ordered CdSe0.5Te0.5 (P-4m2) / PBEsol / volume: 31.1 Å³ per atom
Fe4RhPd3 intermetallic (P4/mmm) / PET-OMat-S (machine-learned potential) / lowest optical phonon at the zone centre (negative if imaginary): 64.99 cm⁻¹
chalcopyrite magnesium germanium phosphide / MGGAC / electron effective mass: 0.36 electron masses
Au1 Ge1 In1 S2 Se2 (C2), ε_[100] = -0.8%, uniaxial / r2SCAN / volume: 24.6 Å³ per atom